Computed values

gaseous CuI by PBE0-D3(BJ) -> Cu-I bond length (central atom to ligand) 2.343 Å, intrinsic atomic orbital (IAO) charge of the central Cu atom 0.48 e, central-atom Cu charge from Bader charge analysis 0.39 e